When the (310) Ti$_{5}$Se$_{4}$ surface (space group I4/m) (terminated by Se over Ti, Se and Ti) is calculated with r²SCAN, the workfunction is 3.61 eV. When the (100) AuAl surface (space group P2$_{1}$/m) (terminated by Al over Au) is calculated with r²SCAN, the workfunction is 4.28 eV. We ran r²SCAN on the (110) CuBSe$_{2}$ surface (space group C2/m) (terminated by half a layer of Cu over B) and found that its workfunction is 5.14 eV. We ran r²SCAN on the (210) ZrCuGe surface (space group Pnma) (terminated by Ge over Zr) and found that its workfunction is 4.24 eV.